Calculated properties

LAK with a full core hole on r²SCAN geometries run on amorphous phase of In-Ga-Zn-O with 1:3:2 cation stoichiometry, mean spectrum of 8 random O atoms, quenched structure 3, no defects, broadening of 1 eV, energy axis shifted so the ZnO peak matches experiment (remark: not checked against measurements; a learned potential made the glass) finished: X-ray absorption cross-section σ at O K-edge peak 1 of 3 = 0.92 Mb, oxygen K-edge photoabsorption cross section at peak 2 of 3 = 0.70 Mb, photoabsorption cross-section σ at the 3rd of 3 O K-edge peaks = 0.64 Mb
PBEsol ΔSCF on r²SCAN+rVV10 geometries run on bare β-Si3N4 (0001) surface, Cl atom (bonded to Si of the surface; Cl-surface Si 2.02 Å; one of 3 alike) of the adsorbed product of the step HfCl3* → HfCl2* + Cl* (earlier: HfCl4 dissociates at its bond to Cl), surface concentration Γ = 0.67 nm⁻² (remark: its lab check passed, but had no case like this; the surface is metastable, as it has a lower form; the product may have lower forms) finished: Cl 2p3/2 XPS binding energy referred to the vacuum level of the surface before adsorption and calibrated to a single measured peak = 204.58 eV
rev-vdW-DF2 run on the reaction SiF3I* → SiF3* + I* on Si-terminated MnP-type RhSi(011) (axes b < a < c) finished: d(Si–I) at the transition state for the bond being cleaved = 2.59 Å, modulus of the imaginary harmonic frequency of the transition structure on a rigid slab = 83 cm⁻¹, net atomic Bader charges summed over the adsorbate in the transition state = -0.17 e, ZPE(TS) − ZPE(reactant state) = -0.02 eV
r²SCAN+rVV10 run on wurtzite AlN doped with 8.33% Sc on the cation sites, 0 GPa, Al44Sc4N48 quasirandom supercell, single configuration finished: density ρ = 3.310 g/cm³, effective polar phonon frequency for E ⊥ c = 661 cm⁻¹, effective IR-active phonon frequency for E ∥ c = 588 cm⁻¹